Q: What does MACE-MPA-0 (machine-learned potential) give for Co2 P2 Ti1 in P-3m1 (remark: without LO-TO splitting)?
A: The top zone-centre optical mode is 397 cm⁻¹.

Q: What does optB88-vdW give for B11 TiAu in P4/nmm (remark: doubtful: it includes the strain energy of another functional's geometry)?
A: The heat of formation is -0.45 eV/atom.

Task: estimate the DFT (LDA) result for Rb2 S2 Te1 in Cmc2_1 (remark: without LO-TO splitting).
Answer: top zone-centre optical mode 303 cm⁻¹

Task: estimate the optB88-vdW result for Ba2HFI2 in P-4m2.
Answer: K0 34 GPa

Task: estimate the hybrid DFT (HSE06) result for Cu2 Hg1 S1 Se1 Si1 Te2 in Cm.
Answer: computed Eg 1.07 eV

Q: What does hybrid DFT (HSE06) give for B2 IrAl in Pm-3m?
A: The electronic DOS in a window of about ±0.2 eV centered on the Fermi energy is 0.143 states/eV per atom.

Q: What does DFT (r2SCAN) give for Hg3 Te7 Zn4 in I-4m2?
A: The CBM effective mass is 0.05 m_e.

Q: What does DFT (r2SCAN) give for C1 Ca1 Cs1 F1 O3 in P-6m2 (in the unit cell of CsSrCO3F)?
A: The computed Eg is 4.74 eV.

Q: What does MS-B86bl give for Al1 As2 Ga3 N2 in R3m (in the unit cell of Ga3AlN2P2)?
A: The electronic DOS in a window of about ±0.2 eV centered on the Fermi energy is 0.105 states/eV per atom.

Q: What does DFT (r2SCAN) give for Ga2 S1 Se1 Te2 Zn1 in P1?
A: The ε(0) is 10.7.

Task: estimate the hybrid DFT (HSE06) result for BaPdInSn2 in I4mm.
Answer: mean atomic volume 27.2 Å3/atom

Task: estimate the hybrid DFT (HSE06) result for SiSH2 in Cm.
Answer: computed Eg 2.76 eV

Q: What does rev-vdW-DF2 give for Na5H3F2 in C2/m?
A: The computed Eg is 3.90 eV.

Q: What does hybrid DFT (HSE06) give for Bi2 Ge1 Te4 in R-3m (-0.5% [0001] uniaxial strain)?
A: The computed Eg is 0.99 eV.
In the lab, unstrained Bi2 Ge1 Te4 (R-3m) shows a band gap of 0.18 eV.

Q: What does PET-MAD-S 1.6+D3(BJ) (machine-learned potential) give for Hg4 Mg3 Se2 Te5 in R3m (remark: without LO-TO splitting)?
A: The top zone-centre optical mode is 303 cm⁻¹.

Q: What does DFT (r2SCAN) give for Ca1 Cu1 Se3 Y1 in Cmcm?
A: The directional harmonic mean hole mass ⟨1/mh*⟩⁻¹ is 0.650 m_e.

Task: estimate the hybrid DFT (HSE06) result for Co1 Pt2 in Immm.
Answer: electronic DOS in a window of about ±0.2 eV centered on the Fermi energy 0.424 states/eV per atom, spin polarisation in the vicinity of the Fermi level -13.69 % and highest spin magnetic moment among all atomic sites 2.451 μ_B

Q: What does PET-OMat-S (machine-learned potential) give for Ag3 Au1 Sc4 in P4/mmm?
A: The K0 is 82 GPa.

Q: What does MS2 give for SrAlSi2 in P-3m1 (remark: doubtful: it includes the strain energy of another functional's geometry)?
A: The heat of formation is -0.31 eV/atom.

Task: estimate the PET-OMAD-S (machine-learned potential) result for Cd1 In1 P1 S1 in R3m (-2.4% [0001] uniaxial strain).
Answer: elastic strain energy 3.941 meV atom⁻¹ and σ (uniaxial, tension positive) -2.077 GPa

Task: estimate the DFT (r2SCAN) result for Al1 Cu1 Se2 in P6_3/mmc.
Answer: mass per unit volume 4.697 g cm⁻³, nearest-neighbor distance averaged over all atoms 2.327 Å, a 3.748 Å, c 14.44 Å and avg. NN distance at the Se site (4 neighbors) 2.479 Å
When Al1 Cu1 Se2 (chalcopyrite, I-42d) is measured, the density is 4.7 g/cm³.

Task: estimate the DFT-PBEsol result for orthorhombic BaGeO3.
Answer: heat of formation -2.35 eV/atom

Q: What does DFT-PBEsol give for Cd1 Se2 Te2 Zn3 in Cm?
A: The wavenumber of the lowest-lying optical phonon at the Brillouin zone centre (negative if imaginary) is 36.61 cm⁻¹.

Task: estimate the DFT (LDA) result for Cd1 S1 Se1 Sn1 in R-3m (remark: doubtful: it includes the strain energy of another functional's geometry).
Answer: heat of formation -0.45 eV/atom